First-principles data

| Crystal | Case | Method | Remark | (+4/+3) charge transition level above the a-In₃GaZn₂O₈ VBM [eV] |
|---|---|---|---|---|
| near-interface N_O in an a-HfO₂/a-In₃GaZn₂O₈ stack | 6.4 Å from interface 1 in a-In₃GaZn₂O₈, coordinated by 1 Ga, 2 In and 1 Zn | TASK | one site in one model; a metastable level in HSE06; the glass itself may hold the carrier; includes a wider rearrangement of the stack; not converged with the cell's size; its depth differs with its charge; the same calculation in HSE06 missed its lab check | 0.07 |